Ba24Ge7MoO40 in I-4m2, tetragonal by r2SCANh → formation energy per atom -2.72 eV per atom
Mg2N3Nb in Cmc21, orthorhombic by r2SCAN meta-GGA → formation energy per atom -1.20 eV per atom
BaRh2Zn3 in Cmcm, orthorhombic by r2SCAN+rVV10 → formation energy per atom -0.41 eV per atom
Ca2Hf3O8 in C2/m, monoclinic by r2SCAN meta-GGA → formation energy per atom -3.63 eV per atom
Ba2CdP2 in Cmc21, orthorhombic by r2SCAN meta-GGA → formation energy per atom -1.08 eV per atom
Bi2O9SrTa2 in I4/mmm, tetragonal by r2SCAN+rVV10 → formation energy per atom -2.64 eV per atom
AsAuCa in P63/mmc, hexagonal by r2SCAN meta-GGA → formation energy per atom -0.99 eV per atom
orthoferrite FeO3Tm by HSE06 hybrid DFT → formation energy per atom -2.79 eV per atom
CaCuPd in Imma, orthorhombic by r2SCAN meta-GGA → formation energy per atom -0.49 eV per atom
AuInPr in P-62m, hexagonal by r2SCAN meta-GGA → formation energy per atom -0.84 eV per atom
Ca3Ga9Pd2 in Immm, orthorhombic by r2SCAN+rVV10 → formation energy per atom -0.61 eV per atom
2H-CuO2Sc by r2SCAN meta-GGA → formation energy per atom -2.60 eV per atom
Nb2O6Sc in P42/mnm, tetragonal by r2SCAN meta-GGA → formation energy per atom -3.12 eV per atom
Au2Pt in P-3m1, trigonal by r2SCAN meta-GGA → formation energy per atom 0.01 eV per atom
FeNiSi in Pnma, orthorhombic by r2SCAN meta-GGA → formation energy per atom -0.35 eV per atom
Ca5N6Ti2 in C2/c, monoclinic by r2SCAN meta-GGA → formation energy per atom -1.37 eV per atom